Computed values

| Formula | Space group | Theory | ΔE relative to the R3m ordered structure (40% unlike pairs) [meV per atom] |
|---|---|---|---|
| WSTe | P1, triclinic | MACE-MPA-0+D3(BJ) (machine-learned potential) | 11.40 |